Within hybrid DFT (HSE06), O vacancy with added N near the amorphous SiO2/amorphous InGaZnO4 interface (2.2 Å into the amorphous InGaZnO4 from interface 2) (remark: one site in one model; a metastable level; includes a wider rearrangement of the stack; an unsure charge correction; this method missed its lab check) is found to have a transition level above valence band of amorphous InGaZnO4 (+1/0) of 1.43 eV.